Q: What does r²SCAN give for GaAl4N5 [Cmc21]?
A: The magnetic moment per atom is 0.00 Bohr magnetons per atom.

Q: What does r²SCAN give for YNi4P4 [No. 123]?
A: The ΔE_f is -0.75 eV atom⁻¹.

Task: estimate the r²SCAN result for the (111) surface of Sc7RhO12 [C2/c].
Answer: ionization potential 4.83 eV

Q: What does r²SCAN give for OsSeS [No. 31]?
A: The magnetic moment per atom is 0.00 Bohr magnetons per atom.

Task: estimate the HSE result for La4Mg3W3O18 [P-1].
Answer: theoretical E_g 4.39 eV

Task: estimate the r²SCAN result for RaSi5PN9 [No. 9].
Answer: magnetic moment per atom 0.00 Bohr magnetons per atom

Q: What does r²SCAN give for Mg2HfNi [Cmcm]?
A: The bulk modulus K is 65 GPa.

Task: estimate the r2SCAN+U result for alpha-tungsten(VI) oxide [No. 130].
Answer: ΔE_f -2.20 eV atom⁻¹
Experiment gives WO3 (P21/c) a formation enthalpy of -201.45 kcal/mol (298 K, yellow form).

Q: What does r2SCAN+rVV10 give for NaLiMgSiTe4 [No. 7]?
A: The ΔE_f is -0.72 eV atom⁻¹.

Task: estimate the HSE result for Mg4CdS5 [No. 194].
Answer: theoretical E_g 3.53 eV

Q: What does HSE give for HfGeSe4 [P21/c]?
A: The theoretical E_g is 1.39 eV.

Task: estimate the r²SCAN result for Lu7HfW11SbO48 [No. 1].
Answer: theoretical E_g 3.86 eV